Relaxed structures from a DFT study of Si on Ga's site at the Ga core of the 30° Shockley partial in GaP (F-43m)

They can include metastable forms and reference structures, such as a clean host or a free molecule. Learned potentials proposed many of the starting structures, and made any amorphous part.

The defect in the dipole's cell (Ga287P288Si, net moment 1 μB), relaxed in r2SCAN:
576
Lattice="20.6184 -18.908 0.9328 19.5518 18.908 -0.8187 0 0 15.4207" pbc="T T T"
P 12.016 9.044 -0.346
Ga 27.623 9.841 -0.271
P 16.531 5.896 -0.177
Ga 25.436 6.68 -0.193
P 18.74 9.035 -0.156
P 25.413 9.034 -0.197
Ga 14.258 9.827 -0.228
P 14.283 12.198 -0.203
Ga 16.586 3.535 -0.114
Ga 23.28 3.535 -0.092
P 23.221 5.891 -0.144
Ga 18.761 6.675 -0.144
Ga 20.968 9.82 -0.148
P 20.974 12.18 -0.113
Ga 16.528 12.972 -0.126
Ga 23.198 12.97 -0.139
P 23.231 15.328 -0.065
Ga 14.574 0.381 0.049
Ga 21.177 0.385 0.042
P 16.588 15.334 -0.042
Ga 18.834 16.133 -0.015
P 12.405 -0.422 0.099
Ga 25.831 -2.746 0.231
Ga 12.457 -2.781 0.267
P 28.171 -6.67 0.387
P 30.434 -3.448 0.393
Ga 10.313 -6.012 0.457
Ga 30.409 -5.843 0.48
P 10.31 -3.702 0.462
P 8.073 -6.73 0.579
Ga 5.893 -2.766 0.703
Ga 32.7 -2.703 0.833
P 5.972 -0.397 0.866
Ga 3.808 0.405 0.933
P 39.623 -0.405 1.061
Ga 37.421 0.399 1.12
P 32.866 -0.359 1.249
P 4.065 2.765 1.162
Ga 6.337 3.529 1.23
P 6.388 5.898 1.323
Ga 33.165 3.615 1.453
P 33.204 5.958 1.482
Ga 8.642 6.654 1.495
P 10.974 2.688 1.623
P 30.959 2.88 1.619
Ga 28.763 6.721 1.608
P 28.748 9.066 1.628
Ga 10.893 9.855 1.556
Ga 13.198 3.519 1.727
P 13.158 5.887 1.655
P 26.561 5.902 1.722
Ga 15.394 6.676 1.734
P 15.383 9.042 1.714
Ga 24.299 9.815 1.74
P 17.72 2.746 1.836
P 24.405 2.747 1.836
Ga 19.942 3.53 1.847
Ga 26.609 3.545 1.782
P 19.882 5.888 1.791
Ga 22.104 6.673 1.784
P 22.079 9.03 1.775
Ga 17.62 9.822 1.768
P 17.636 12.185 1.804
P 24.295 12.168 1.772
Ga 19.869 12.972 1.823
P 9.146 -0.593 1.865
P 28.896 -0.393 1.882
Ga 24.543 0.391 1.93
P 19.918 15.333 1.905
Ga 22.15 16.134 1.887
P 15.642 -0.4 2.02
P 22.332 -0.403 1.965
Ga 11.238 0.349 1.995
Ga 17.851 0.39 1.983
P 18.008 -16.142 2.125
Ga 20.237 -15.345 2.093
P 20.236 -3.543 2.103
Ga 15.765 -2.757 2.126
Ga 22.458 -2.76 2.106
P 20.298 -12.984 2.167
Ga 15.869 -12.176 2.225
Ga 22.532 -12.199 2.178
P 15.87 -9.823 2.245
P 22.552 -9.836 2.203
Ga 24.788 -9.056 2.247
Ga 18.092 -9.041 2.203
P 18.069 -6.684 2.184
P 24.78 -6.691 2.219
Ga 20.292 -5.901 2.17
P 13.56 -3.554 2.206
P 26.975 -3.538 2.198
Ga 29.203 -2.715 2.241
Ga 13.608 -5.911 2.258
Ga 27.015 -5.902 2.289
Ga 30.943 0.626 2.257
P 29.28 -9.867 2.389
Ga 11.42 -9.069 2.369
P 11.403 -6.724 2.394
P 31.534 -6.668 2.442
Ga 9.178 -2.849 2.362
Ga 6.958 -5.955 2.523
P 6.971 -3.613 2.586
Ga 33.785 -5.914 2.652
P 33.84 -3.55 2.739
Ga 36.106 -2.778 2.831
Ga 7.238 0.375 2.774
P 2.73 -0.404 2.861
Ga 0.532 0.401 2.917
P 36.333 -0.419 3.036
Ga 34.147 0.366 3.144
P 7.482 2.719 3.164
P 34.249 2.755 3.331
Ga 32.099 6.729 3.428
Ga 9.765 3.438 3.472
P 9.772 5.834 3.457
P 29.861 6.019 3.541
P 12.014 9.042 3.51
Ga 29.882 3.699 3.554
Ga 12.008 6.659 3.557
Ga 14.255 9.825 3.631
Ga 27.637 9.828 3.579
P 14.348 2.736 3.696
P 27.727 2.757 3.696
Ga 16.58 3.527 3.743
P 16.525 5.889 3.678
P 23.23 5.89 3.708
Ga 18.757 6.672 3.711
Ga 25.446 6.684 3.657
P 18.738 9.033 3.698
P 25.418 9.038 3.655
Ga 20.967 9.819 3.706
P 14.277 12.195 3.66
P 20.977 12.181 3.74
Ga 16.521 12.97 3.735
Ga 23.203 12.971 3.715
Ga 27.797 0.376 3.823
P 21.075 2.744 3.782
Ga 23.286 3.532 3.759
P 16.574 15.333 3.827
P 23.247 15.333 3.791
Ga 18.815 16.131 3.847
P 19.007 -0.401 3.901
P 25.607 -0.407 3.899
Ga 14.479 0.381 3.93
Ga 21.213 0.387 3.885
P 21.331 -16.139 4.015
Ga 23.575 -15.346 4.025
P 16.901 -3.548 4.048
Ga 19.112 -2.758 4.02
P 12.251 -0.419 4.022
Ga 16.906 -15.345 4.07
P 16.965 -12.982 4.135
P 23.642 -12.983 4.108
Ga 19.189 -12.194 4.102
P 19.202 -9.833 4.127
Ga 21.43 -9.05 4.127
P 21.413 -6.689 4.106
Ga 16.954 -5.904 4.113
Ga 23.643 -5.911 4.131
P 23.589 -3.551 4.057
Ga 12.436 -2.772 4.133
Ga 25.815 -2.758 4.09
Ga 25.887 -12.205 4.171
P 25.916 -9.835 4.188
Ga 14.761 -9.045 4.183
P 14.739 -6.694 4.168
P 28.171 -6.67 4.241
P 30.44 -3.447 4.237
P 12.548 -9.842 4.266
Ga 28.16 -9.052 4.291
Ga 10.272 -5.916 4.325
Ga 30.411 -5.839 4.332
P 10.232 -3.546 4.343
P 8.068 -6.73 4.431
Ga 5.926 -2.79 4.553
Ga 32.728 -2.735 4.671
P 6.11 -0.422 4.701
Ga 31.005 0.624 4.734
Ga 3.895 0.397 4.782
P 39.574 -0.407 4.939
Ga 37.377 0.399 5.01
P 4.078 2.762 5.013
P 33.05 -0.414 5.086
Ga 6.341 3.536 5.075
P 6.389 5.903 5.173
Ga 33.185 3.614 5.278
P 33.212 5.957 5.333
Ga 8.642 6.658 5.346
P 30.99 2.868 5.429
Ga 10.892 9.856 5.411
P 10.936 2.667 5.496
P 13.147 5.871 5.513
Ga 28.755 6.734 5.494
P 28.746 9.074 5.5
Ga 13.187 3.497 5.589
Ga 26.602 3.547 5.609
P 19.886 5.889 5.643
P 26.556 5.905 5.579
Ga 15.388 6.665 5.59
Ga 22.108 6.671 5.634
P 15.38 9.032 5.569
P 22.079 9.028 5.628
Ga 17.618 9.814 5.623
Ga 24.3 9.81 5.593
P 24.291 12.163 5.63
P 29.061 -0.344 5.725
P 17.729 2.746 5.686
P 24.399 2.747 5.694
Ga 19.949 3.53 5.698
P 17.636 12.177 5.657
Ga 19.868 12.967 5.676
Ga 22.145 16.134 5.734
P 15.686 -0.408 5.825
P 22.308 -0.406 5.839
Ga 17.884 0.39 5.808
Ga 24.508 0.389 5.814
P 19.917 15.329 5.755
P 17.996 -16.141 5.985
Ga 20.226 -15.342 5.952
P 20.293 -12.981 6.023
Ga 22.527 -12.193 6.034
P 18.069 -6.685 6.043
Ga 20.291 -5.904 6.028
P 13.582 -3.571 6.036
P 20.233 -3.546 5.963
P 26.993 -3.522 6.048
Ga 15.784 -2.765 5.968
Ga 22.453 -2.763 5.965
Ga 11.171 0.35 6.013
Ga 15.873 -12.176 6.076
P 15.873 -9.823 6.102
P 22.551 -9.83 6.059
Ga 18.093 -9.042 6.06
Ga 24.789 -9.05 6.104
P 24.785 -6.684 6.074
Ga 13.622 -5.926 6.101
Ga 27.023 -5.89 6.14
Ga 29.227 -2.682 6.082
P 29.28 -9.867 6.244
Ga 11.425 -9.084 6.199
P 11.417 -6.745 6.198
P 31.529 -6.667 6.298
Ga 6.957 -5.975 6.382
Ga 9.163 -2.896 6.372
Ga 33.779 -5.912 6.517
P 6.951 -3.63 6.465
P 33.823 -3.545 6.616
Ga 36.085 -2.767 6.697
P 2.731 -0.402 6.678
Ga 0.538 0.403 6.745
Ga 7.066 0.399 6.712
P 36.254 -0.402 6.935
P 7.456 2.733 7.023
P 9.15 -0.602 7.056
Ga 34.049 0.429 7.055
P 34.235 2.79 7.195
Ga 9.755 3.455 7.343
P 9.764 5.843 7.314
Ga 32.095 6.724 7.278
Ga 29.889 3.588 7.381
P 29.879 5.943 7.392
Ga 12.007 6.66 7.412
P 12.014 9.042 7.363
Ga 27.625 9.828 7.439
P 14.373 2.738 7.547
P 27.707 2.776 7.542
P 16.533 5.895 7.532
Ga 25.437 6.678 7.512
P 25.412 9.032 7.512
Ga 14.257 9.821 7.486
P 14.283 12.191 7.513
Ga 27.879 0.427 7.612
P 21.071 2.743 7.64
Ga 16.596 3.537 7.594
Ga 23.283 3.533 7.614
P 23.223 5.89 7.565
Ga 18.763 6.674 7.564
P 18.739 9.033 7.554
Ga 20.967 9.816 7.561
P 20.97 12.175 7.597
Ga 16.527 12.967 7.587
Ga 23.193 12.96 7.571
P 23.211 15.318 7.645
P 25.673 -0.394 7.732
P 16.586 15.33 7.672
Ga 18.828 16.131 7.7
P 12.472 -0.448 7.822
P 18.981 -0.401 7.766
Ga 14.628 0.391 7.751
Ga 21.189 0.385 7.751
P 21.334 -16.138 7.865
Ga 16.906 -15.34 7.931
Ga 23.577 -15.343 7.875
P 16.894 -3.547 7.908
P 23.596 -3.544 7.911
Ga 19.107 -2.758 7.878
Ga 25.824 -2.75 7.935
P 16.963 -12.979 7.993
P 23.642 -12.981 7.959
Ga 19.188 -12.192 7.96
Ga 25.888 -12.21 8.026
P 19.204 -9.831 7.984
P 25.915 -9.838 8.044
Ga 14.754 -9.05 8.039
Ga 21.432 -9.047 7.984
P 14.732 -6.695 8.029
P 21.417 -6.686 7.962
Ga 16.949 -5.905 7.97
Ga 23.648 -5.905 7.986
Ga 12.497 -2.813 7.978
P 12.535 -9.835 8.124
Ga 28.158 -9.054 8.145
P 28.167 -6.672 8.096
P 30.421 -3.452 8.095
Ga 10.322 -6.062 8.162
Ga 30.405 -5.843 8.188
P 10.349 -3.749 8.165
P 8.074 -6.742 8.287
Ga 5.868 -2.794 8.41
Ga 32.686 -2.714 8.537
P 5.902 -0.418 8.564
Ga 3.754 0.42 8.653
P 39.612 -0.407 8.786
Ga 37.416 0.398 8.842
P 4.057 2.771 8.874
Ga 6.334 3.534 8.944
P 32.856 -0.36 8.962
P 6.385 5.901 9.035
Ga 33.176 3.615 9.152
P 33.204 5.956 9.191
Ga 8.64 6.659 9.208
P 9.216 -0.608 9.329
P 10.986 2.694 9.328
P 30.96 2.89 9.331
Ga 28.759 6.726 9.323
P 28.748 9.069 9.347
Ga 10.894 9.852 9.266
Ga 13.214 3.525 9.437
P 13.162 5.89 9.364
P 26.557 5.908 9.434
Ga 15.399 6.675 9.446
P 15.385 9.04 9.426
Ga 24.302 9.816 9.449
P 17.727 2.747 9.545
P 24.401 2.749 9.548
Ga 26.601 3.552 9.476
P 19.885 5.89 9.5
Ga 22.106 6.674 9.492
P 22.081 9.032 9.485
Ga 17.622 9.819 9.479
P 17.637 12.182 9.515
P 24.299 12.171 9.481
Ga 19.869 12.968 9.535
P 28.888 -0.395 9.6
Ga 24.537 0.392 9.645
Ga 19.946 3.532 9.556
P 19.916 15.329 9.617
Ga 22.144 16.13 9.601
P 15.672 -0.403 9.723
P 22.329 -0.403 9.684
Ga 11.315 0.366 9.677
Ga 17.873 0.391 9.69
P 18.009 -16.142 9.835
Ga 20.236 -15.342 9.806
P 20.237 -3.543 9.817
Ga 15.784 -2.762 9.835
Ga 22.459 -2.76 9.819
P 20.296 -12.982 9.879
Ga 15.871 -12.178 9.933
Ga 22.529 -12.197 9.891
P 22.55 -9.834 9.915
Ga 18.093 -9.042 9.915
P 18.071 -6.685 9.898
P 24.778 -6.69 9.931
Ga 20.293 -5.902 9.882
P 13.583 -3.569 9.919
P 26.969 -3.539 9.906
Ga 29.198 -2.723 9.943
Ga 30.927 0.634 9.935
P 15.871 -9.825 9.957
Ga 24.787 -9.054 9.959
Ga 13.62 -5.926 9.967
Ga 27.013 -5.904 9.997
Ga 9.2 -2.897 10.02
P 29.279 -9.865 10.1
Ga 11.425 -9.083 10.079
P 11.416 -6.742 10.102
P 31.534 -6.671 10.149
Ga 6.964 -5.958 10.23
P 6.978 -3.609 10.284
Ga 33.784 -5.914 10.365
P 33.834 -3.542 10.449
Ga 7.214 0.378 10.371
Ga 36.105 -2.783 10.543
P 2.71 -0.408 10.578
Ga 0.52 0.404 10.634
P 36.315 -0.421 10.762
Ga 34.135 0.378 10.841
P 7.505 2.705 10.856
P 34.261 2.758 11.032
Ga 32.101 6.727 11.137
Ga 9.789 3.446 11.188
Ga 29.868 3.701 11.244
P 9.775 5.838 11.163
P 12.016 9.043 11.22
P 29.863 6.017 11.259
Ga 12.014 6.661 11.268
Ga 14.258 9.826 11.342
Ga 27.634 9.837 11.292
P 14.358 2.742 11.405
P 27.715 2.773 11.402
P 16.53 5.892 11.389
P 23.228 5.894 11.419
Ga 18.761 6.674 11.421
Ga 25.442 6.689 11.367
P 18.742 9.035 11.409
P 25.418 9.043 11.367
Ga 20.97 9.821 11.417
P 14.279 12.198 11.369
Ga 16.524 12.969 11.446
Ga 23.208 12.972 11.426
Ga 27.786 0.401 11.512
P 21.072 2.745 11.494
Ga 16.588 3.531 11.453
Ga 23.282 3.536 11.469
P 20.982 12.182 11.451
P 16.578 15.331 11.537
P 23.257 15.334 11.495
P 19.003 -0.4 11.62
P 25.61 -0.403 11.618
Ga 14.503 0.388 11.616
Ga 21.207 0.389 11.6
Ga 18.82 16.13 11.559
P 21.33 -16.137 11.727
Ga 23.575 -15.342 11.742
Ga 19.113 -2.758 11.734
P 12.288 -0.421 11.685
Ga 16.922 -15.341 11.78
P 16.964 -12.981 11.847
P 23.642 -12.98 11.82
Ga 19.19 -12.192 11.815
P 19.202 -9.831 11.841
Ga 21.431 -9.047 11.84
P 21.415 -6.686 11.82
Ga 16.953 -5.904 11.826
Ga 23.646 -5.907 11.844
P 16.901 -3.547 11.766
P 23.592 -3.546 11.771
Ga 12.446 -2.777 11.831
Ga 25.82 -2.755 11.801
Ga 25.888 -12.205 11.887
P 25.916 -9.835 11.9
Ga 14.761 -9.047 11.896
P 14.739 -6.696 11.886
P 30.433 -3.461 11.939
P 12.547 -9.843 11.984
Ga 28.16 -9.053 12.003
P 28.171 -6.67 11.951
Ga 10.277 -5.916 12.015
Ga 30.413 -5.856 12.041
P 10.241 -3.547 12.015
P 8.069 -6.721 12.143
Ga 5.937 -2.782 12.26
Ga 32.701 -2.743 12.371
P 6.148 -0.416 12.357
Si 30.991 0.646 12.446
Ga 3.922 0.394 12.463
P 39.573 -0.408 12.655
Ga 37.378 0.404 12.724
P 4.089 2.758 12.718
P 32.967 -0.367 12.799
Ga 6.356 3.518 12.787
P 6.397 5.892 12.878
Ga 33.209 3.596 12.98
P 33.199 5.941 13.044
P 30.991 2.817 13.115
Ga 8.647 6.654 13.059
Ga 10.895 9.855 13.122
P 10.959 2.689 13.193
P 13.156 5.882 13.223
Ga 28.751 6.742 13.206
P 28.744 9.081 13.211
Ga 13.196 3.512 13.3
Ga 26.593 3.556 13.323
P 26.553 5.912 13.29
Ga 15.394 6.672 13.301
Ga 22.106 6.674 13.347
P 15.385 9.038 13.279
P 22.08 9.031 13.34
Ga 17.622 9.818 13.334
Ga 24.3 9.815 13.306
P 24.296 12.168 13.341
P 29.116 -0.312 13.396
P 17.726 2.748 13.4
P 24.394 2.75 13.404
Ga 19.946 3.531 13.411
P 19.885 5.89 13.355
P 17.642 12.18 13.367
Ga 19.875 12.97 13.386
Ga 22.162 16.137 13.444
P 15.664 -0.402 13.542
Ga 17.866 0.391 13.523
Ga 24.501 0.393 13.528
P 19.929 15.332 13.463
P 22.303 -0.405 13.553
Ga 11.15 0.355 13.615
P 18 -16.138 13.698
Ga 20.232 -15.34 13.666
P 20.296 -12.979 13.735
Ga 22.53 -12.189 13.748
Ga 20.289 -5.904 13.741
P 20.231 -3.545 13.677
Ga 15.77 -2.759 13.679
Ga 22.452 -2.762 13.678
Ga 15.868 -12.185 13.789
P 15.867 -9.83 13.816
P 22.556 -9.825 13.77
Ga 18.089 -9.045 13.773
Ga 24.795 -9.043 13.816
P 18.065 -6.687 13.758
P 24.795 -6.673 13.786
Ga 13.613 -5.915 13.812
P 13.567 -3.559 13.754
P 27.013 -3.497 13.76
Ga 29.264 -2.69 13.799
Ga 11.42 -9.067 13.911
P 11.406 -6.724 13.911
Ga 27.036 -5.877 13.853
P 29.282 -9.868 13.954
P 31.532 -6.668 14.009
Ga 9.172 -2.849 14.032
Ga 6.958 -5.955 14.096
Ga 33.779 -5.903 14.22
P 6.965 -3.614 14.171
P 33.82 -3.528 14.316
Ga 36.088 -2.765 14.403
P 2.766 -0.401 14.376
Ga 0.565 0.402 14.448
Ga 7.137 0.384 14.388
P 9.216 -0.582 14.501
P 36.235 -0.398 14.63
P 7.47 2.726 14.733
Ga 34.035 0.444 14.79
P 34.234 2.798 14.913
Ga 9.764 3.444 15.049
P 9.769 5.838 15.023
Ga 32.093 6.727 14.993
Ga 29.888 3.572 15.112
P 29.883 5.929 15.085
Ga 12.008 6.662 15.123
P 27.703 2.778 15.249
Ga 27.897 0.438 15.341
P 14.365 2.737 15.26
P 25.686 -0.392 15.427
P 21.068 2.743 15.352
P 18.966 -0.4 15.48
P 21.343 -16.139 15.574
Ga 16.911 -15.337 15.644
Ga 23.588 -15.348 15.585
P 16.881 -3.542 15.62
P 23.602 -3.541 15.62
Ga 19.097 -2.757 15.59
P 16.963 -12.978 15.705
P 23.648 -12.984 15.668
Ga 19.189 -12.191 15.671
Ga 25.895 -12.215 15.733
P 19.205 -9.831 15.695
Ga 21.434 -9.046 15.694
P 14.722 -6.689 15.741
P 21.42 -6.685 15.672
Ga 16.94 -5.9 15.682
Ga 23.651 -5.902 15.696
P 12.529 -9.829 15.833
P 25.919 -9.841 15.752
Ga 14.749 -9.044 15.751
Ga 28.162 -9.054 15.856
